We ran r2SCAN on In3BAs2Sb2(010) surface (Cm) (8.4 Å thin film) and found that its computed smallest direct gap is 1.161 eV.

When a (001)-cut slab of Ti2NbGe6 (~14 Å thick ({0001} of the parent hexagonal lattice), outermost Ti replaced by Mo) is calculated with optB88-vdW, the electron work function is 4.58 eV.